First-principles data

Compound  System  Functional  Remark  Initial-state O 1s binding-energy shift (relative to its element's mean in the defect-free film) [eV]  Initial-state O 1s binding-energy shift (relative to the same atom without the defect) [eV]
low-density amorphous InGaZnO₄ (4.75 g/cm³)  O atom (bonded to 2 Ga and 1 Zn; 3.84 Å from the defect) at interstitial H (charge +1; as a hydroxyl; nearest metals Zn at 2.6 Å, Zn at 2.6 Å and In at 3.1 Å)  r2SCAN  not checked against measurements; a learned potential made the glass; without the cell's charged background, about 0.2 eV higher per unit of positive charge; with the core hole its sign may differ  0.29  0.20